Computed values

formula  space group  system  theory  remark  result
Na1 P1 Rb2  P63/mmc  -  DFT-r2SCAN  -  heat of formation -0.36 eV/atom
Ni2 O6 Sb1 Sc1  R3  -1.5% biaxial strain in the (11-20) plane, other dimensions held  DFT-r2SCAN  not the ground state  magnetization M 0.40 μB per atom
Pd3 Zn1  P-6m2  on the lattice of Cu3Zn  DFT-HSE06  -  calculated band-gap energy 0.00 eV
orthorhombic RuB2  -  +0.5% biaxial strain in the (100) plane  DFT-r2SCAN  -  lowest Γ-point phonon frequency excluding acoustic modes (imaginary reported as negative) 138.8 1/cm
Be3 Cd2 S3 Se2  R3m  -  PET-MAD-S 1.6 (machine-learned potential)  -  bulk modulus B0 67 GPa
In2SSe2  I41md  -  TASK  -  calculated band-gap energy 2.73 eV
CaAu2Sn2  P21/m  -  TPSS  doubtful  DOS near EF (about ±0.2 eV) 0.322 states/eV per atom
Mo1 Ta4  R-3m  -  DFT-PBEsol  -  DOS near EF (about ±0.2 eV) 1.038 states/eV per atom; G_Hill 74.71 GPa; Hill-averaged Young's modulus 201.4 GPa; C11 313.4 GPa; C12 181.1 GPa; C13 164.8 GPa